Simulation summary

- vanadium aluminum carbide [No. 194], Na diffusion via vacancies, on Al's site, paired with a vacancy of Al: r2SCAN meta-GGA (remark: this method missed its lab check) Q at fixed vacancy concentration 0.92 eV
- tantalum monocarbide [No. 225], Bi diffusion via vacancies, on C's site, paired with a vacancy of C: r2SCAN meta-GGA (remark: this method missed its lab check; may not be converged with the cell's size) Q at fixed vacancy concentration 3.48 eV
- niobium diboride [No. 191], Y diffusion via vacancies, on Nb's site, paired with a vacancy of Nb: optB86b-vdW on r²SCAN geometries (remark: the same calculation in r2SCAN missed its lab check) Q at fixed vacancy concentration 5.95 eV
- intermetallic RuTi [No. 221], Cd diffusion via vacancies, on Ru's site, paired with a vacancy of Ru: PBEsol on r²SCAN geometries (remark: the same calculation in r2SCAN missed its lab check; an upper bound) Q at fixed vacancy concentration 3.90 eV
- palladium silicide [No. 189], Bi diffusion via vacancies, on Pd's site, paired with a vacancy of Pd: r2SCAN meta-GGA (remark: this method missed its lab check) Q at fixed vacancy concentration 0.79 eV
- RuAl [Pm-3m], Y migration by the vacancy mechanism, on Al's site, paired with a vacancy of Al: optB86b-vdW on r²SCAN geometries (remark: the same calculation in r2SCAN missed its lab check; a structure wasn't relaxed in its final electronic state; an upper bound; the vacancy wasn't relaxed in its final electronic state) Q at fixed vacancy concentration 2.78 eV
- purple gold [No. 225], Bi diffusion via vacancies, on Al's site, paired with a vacancy of Al: r2SCAN meta-GGA (remark: this method missed its lab check; an upper bound) Q at fixed vacancy concentration 0.52 eV
- molybdenum disilicide [No. 139], Nb diffusion via vacancies, on Mo's site, paired with a vacancy of Mo: r2SCAN meta-GGA (remark: this method missed its lab check; may not be converged with the cell's size; a structure wasn't relaxed in its final electronic state; an upper bound) Q at fixed vacancy concentration 6.34 eV